Simulation summary

## hexagonal Zr3Ti2Cu3H (space group No. 193)
r2SCAN results
volume per atom: 15.3 Å^3/atom

## monoclinic LuBiTa2O8 (space group No. 3)
r2SCAN results
ρ_calc: 9.53 g cm⁻³
E_compound − E_competing phases: 25 meV/atom
E_coh: 6.72 eV atom⁻¹

## monoclinic K3AgCl6 (space group No. 14)
HSEsol results
total magnetic moment per atom: 0.00 Bohr magnetons per atom

## orthorhombic HfVAl (space group No. 63)
PBE results
ρ_calc: 8.32 g cm⁻³
E_compound − E_competing phases: -5 meV/atom
E_coh: 5.36 eV atom⁻¹
electronic density of states at the Fermi level N(E_F): 0.95 per eV per atom

## tetragonal chromium vanadate (space group No. 78), transition: Curie
r²SCAN+U fit to orders results
mean-field T_C from exchange constants fitted to the energies of magnetic configurations: 98 K
θ_CW (fit to energies of magnetic configurations): 98 K
magnon bandwidth from energy mapping: 32 meV
D_sw (energy-mapping method): 39 meV Å²

## hexagonal tantalum tribromide (space group No. 189)
r²SCAN+rVV10 results
largest atomic magnetic moment: 0.51 μ_B
J_s: 0.00 T
E(lowest non-FM order) − E(FM): -12 meV per magnetic atom

## tetragonal InGaSiS4 (space group No. 82)
r2SCAN results
total magnetic moment per atom: 0.00 Bohr magnetons per atom

## TlMg(CO3)2 (space group R-3)
r2SCAN results
largest atomic magnetic moment: 0.23 μ_B
J_s: 0.00 T
E(lowest non-FM order) − E(FM): -16 meV per magnetic atom

## AuBrF (space group Ibam)
r2SCAN results
volume per atom: 22.8 Å^3/atom

## tetragonal LiPdMoF6 (space group No. 102)
r²SCAN+U results
largest atomic magnetic moment: 1.72 μ_B
J_s: 0.10 T
E(lowest non-FM order) − E(FM): -60 meV per magnetic atom

## orthorhombic Na2PtTe2 (space group No. 36)
r2SCAN results
calculated energy gap: 0.96 eV

## tetragonal Li5NS (space group No. 123)
HSE06 results
calculated energy gap: 2.49 eV

## RbSc2I2F5 (space group I4/mmm)
r²SCAN+rVV10 results
shear modulus of elasticity: 20 GPa
modulus of elasticity in tension: 49.9 GPa

## trigonal Cs2Ta4O11 (space group No. 156)
r2SCAN results
volume per atom: 14.9 Å^3/atom

## orthorhombic ThCo2 (space group No. 65)
r2SCAN results
ΔH_f: -0.08 eV atom⁻¹

## orthorhombic HfTi2N2 (space group No. 71)
r2SCAN results
ΔH_f: -1.68 eV atom⁻¹

## full-Heusler Pd2TiSn
r2SCAN results
volume per atom: 16.5 Å^3/atom

## monoclinic K2CuAuBr6 (space group No. 4)
HSE06 results
calculated energy gap: 0.90 eV

## rhombohedral CrV3O6 (space group No. 146)
r²SCAN+U results
total magnetic moment per atom: 0.00 Bohr magnetons per atom

## hexagonal Os7Si3B5 (space group No. 189)
r2SCAN results
total magnetic moment per atom: 0.00 Bohr magnetons per atom

## tetragonal K5Cu3Br9 (space group No. 107)
r²SCAN+rVV10 results
ρ_calc: 3.70 g cm⁻³
E_compound − E_competing phases: 50 meV/atom
E_coh: 3.07 eV atom⁻¹

## monoclinic Li7Ca2N (space group No. 10)
r²SCAN+rVV10 results
total magnetic moment per atom: 0.00 Bohr magnetons per atom

## Tl2AgAuCl4 (space group P42/mcm)
r²SCAN+rVV10 results
shear modulus of elasticity: 8 GPa
modulus of elasticity in tension: 21 GPa

## tetragonal Rh8IrAg3Zn12 (space group No. 123)
r2SCAN results
total magnetic moment per atom: 0.00 Bohr magnetons per atom